gas-phase dissociative ionization e⁻ + AlMe2(acac) → AlMe(acac) + CH3⁺ + 2 e⁻, acac: acetylacetonato | PBE0-D3(BJ)//ωB97X-D3(BJ) (remark: not checked against measurements) | thermochemical threshold energy at 0 K: 13.60 eV
RhCl + F⁺ + 2e⁻ channel in the electron ionization of gas-phase RhFCl | PBE0-D3(BJ)//ωB97X-D3(BJ) (remark: not checked against measurements) | thermochemical threshold energy at 0 K: 21.38 eV
gas-phase electron-impact dissociative ionization e + AlH(NiPr2) → AlH⁺ + NiPr2 + 2e | PBE0-D3(BJ)//ωB97X-D3(BJ) (remark: not checked against measurements) | thermochemical threshold energy at 0 K: 10.59 eV
gas-phase dissociative electron attachment e⁻ + BCl2(OiPr) → BCl2 + OiPr⁻ | ωB97M-V//ωB97X-D3(BJ) (remark: not checked against measurements) | thermochemical threshold energy at 0 K: 4.24 eV
SbF3 + F⁺ + 2e⁻ channel in the electron ionization of gas-phase SbF4 | B2GP-PLYP-D3(BJ)//ωB97X-D3(BJ) (remark: not checked against measurements) | thermochemical threshold energy at 0 K: 18.98 eV
gas-phase dissociative electron attachment e⁻ + Ge(allyl)Me3 → Ge(allyl)Me2 + CH3⁻ | PBE0-D3(BJ)//ωB97X-D3(BJ) (remark: not checked against measurements) | thermochemical threshold energy at 0 K: 3.38 eV
gas-phase dissociative ionization e⁻ + SiH2(nPr) → SiH(nPr) + H⁺ + 2 e⁻ | PBE0-D3(BJ)//ωB97X-D3(BJ) (remark: not checked against measurements) | thermochemical threshold energy at 0 K: 16.58 eV
gas-phase ion-pair dissociation e⁻ + SnHI3 → SnHI2⁺ + I⁻ + e⁻ | ωB97M-V//ωB97X-D3(BJ) (remark: not checked against measurements) | thermochemical threshold energy at 0 K: 7.10 eV
gas-phase dissociative electron attachment e⁻ + InMe2(NH2) → InMe2 + NH2⁻ | r²SCAN-D4//ωB97X-D3(BJ) (remark: not checked against measurements) | thermochemical threshold energy at 0 K: 2.51 eV
gas-phase dissociative electron attachment e⁻ + AlMe2(iBu) → AlMe2⁻ + iBu | PBE0-D3(BJ)//ωB97X-D3(BJ) (remark: not checked against measurements) | thermochemical threshold energy at 0 K: 2.42 eV
gas-phase dissociative electron attachment e⁻ + MoCl4(OiPr) → MoCl3(OiPr) + Cl⁻ | ωB97M-V//ωB97X-D3(BJ) (remark: not checked against measurements) | thermochemical threshold energy at 0 K: -1.30 eV
the gas-phase dissociative electron attachment e⁻ + Pt(acac)2 → Pt(acac) + acac⁻, acac: acetylacetonato | PBE0-D3(BJ)//ωB97X-D3(BJ) (remark: not checked against measurements) | thermochemical threshold energy at 0 K: 2.15 eV
gas-phase DEA reaction TaOCl + e⁻ → TaCl⁻ + O | CCSD(T)//ωB97X-D3(BJ) (remark: not checked against measurements; a ground state's spin is unsure; lacks the spin-orbit correction) | thermochemical threshold energy at 0 K: 7.03 eV
the gas-phase dissociative ionization e⁻ + InMeF2 → InMeF⁺ + F + 2 e⁻ | B2GP-PLYP-D3(BJ)//ωB97X-D3(BJ) (remark: not checked against measurements) | thermochemical threshold energy at 0 K: 11.90 eV
the gas-phase dissociative ionization e⁻ + Ca(allyl) → Ca⁺ + allyl + 2 e⁻ | B2GP-PLYP-D3(BJ)//ωB97X-D3(BJ) (remark: not checked against measurements) | thermochemical threshold energy at 0 K: 7.49 eV
gas-phase electron-impact dissociative ionization e + BCl(OH2) → B(OH2)⁺ + Cl + 2e | B2GP-PLYP-D3(BJ)//ωB97X-D3(BJ) (remark: not checked against measurements) | thermochemical threshold energy at 0 K: 11.34 eV
gas-phase electron-impact dissociative ionization e + SnCl3Br → SnCl3⁺ + Br + 2e | B2GP-PLYP-D3(BJ)//ωB97X-D3(BJ) (remark: not checked against measurements) | thermochemical threshold energy at 0 K: 11.68 eV
gas-phase dissociative electron attachment e⁻ + MoMeCl5 → MoMeCl4 + Cl⁻ | ωB97M-V//ωB97X-D3(BJ) (remark: not checked against measurements) | thermochemical threshold energy at 0 K: -2.50 eV
MoF3Cl + F⁺ + 2e⁻ channel in the electron ionization of gas-phase MoF4Cl | PBE0-D3(BJ)//ωB97X-D3(BJ) (remark: not checked against measurements) | thermochemical threshold energy at 0 K: 21.20 eV
gas-phase DEA reaction HfClBr2 + e⁻ → HfBr2⁻ + Cl | B2GP-PLYP-D3(BJ)//ωB97X-D3(BJ) (remark: not checked against measurements) | thermochemical threshold energy at 0 K: 3.77 eV
the gas-phase dissociative electron attachment e⁻ + HfCl3(OSiMe3) → HfCl3⁻ + OSiMe3 | PBE0-D3(BJ)//ωB97X-D3(BJ) (remark: not checked against measurements) | thermochemical threshold energy at 0 K: 4.84 eV
gas-phase ion-pair dissociation e⁻ + CrOF3 → CrF3⁺ + O⁻ + e⁻ | CCSD(T)//ωB97X-D3(BJ) (remark: not checked against measurements; some of this molecule's thresholds have a large triples correction) | thermochemical threshold energy at 0 K: 14.21 eV
gas-phase dissociative electron attachment e⁻ + AlHMe2 → AlMe2 + H⁻ | CCSD(T)//ωB97X-D3(BJ) (remark: not checked against measurements) | thermochemical threshold energy at 0 K: 2.92 eV
dissociative (e,2e) ionization of gas-phase HfCl2(NH3) to NH3⁺ and neutral HfCl2 | ωB97M-V//ωB97X-D3(BJ) (remark: not checked against measurements; spin-contaminated) | thermochemical threshold energy at 0 K: 10.88 eV
reaction GeH2(g) + e⁻ → GeH(g) + H⁻(g) | r²SCAN-D4//ωB97X-D3(BJ) (remark: not checked against measurements) | thermochemical threshold energy at 0 K: 2.17 eV
gas-phase dissociative ionization e⁻ + Hf(NH2)2(NMe2) → Hf(NH2)2⁺ + NMe2 + 2 e⁻ | B2GP-PLYP-D3(BJ)//ωB97X-D3(BJ) (remark: not checked against measurements) | thermochemical threshold energy at 0 K: 10.12 eV
dissociative electron capture by Sb(SiH3)3 in the gas phase giving Sb(SiH3)2 + SiH3⁻ | ωB97M-V//ωB97X-D3(BJ) (remark: not checked against measurements) | thermochemical threshold energy at 0 K: 1.11 eV
the gas-phase dissociative ionization e⁻ + GaH2(NHMe) → GaH(NHMe)⁺ + H + 2 e⁻ | CCSD(T)//ωB97X-D3(BJ) (remark: not checked against measurements) | thermochemical threshold energy at 0 K: 10.18 eV
gas-phase dissociative ionization e⁻ + IrCp(CO)(SMe2) → IrCp(CO) + Me2S⁺ + 2 e⁻ | PBE0-D3(BJ)//ωB97X-D3(BJ) (remark: not checked against measurements; a ground state's spin is unsure) | thermochemical threshold energy at 0 K: 10.65 eV
gas-phase dissociative ionization e⁻ + ZnH(OiPr) → ZnH + OiPr⁺ (rearranged) + 2 e⁻ | r²SCAN-D4//ωB97X-D3(BJ) (remark: not checked against measurements) | thermochemical threshold energy at 0 K: 9.30 eV
gas-phase DEA reaction SnF(NH2) + e⁻ → Sn(NH2)⁻ + F | r²SCAN-D4//ωB97X-D3(BJ) (remark: not checked against measurements) | thermochemical threshold energy at 0 K: 4.57 eV
the gas-phase ion-pair formation e⁻ + RuF4 → RuF3⁺ + F⁻ + e⁻ | B2GP-PLYP-D3(BJ)//ωB97X-D3(BJ) (remark: not checked against measurements; a ground state's spin is unsure) | thermochemical threshold energy at 0 K: 10.68 eV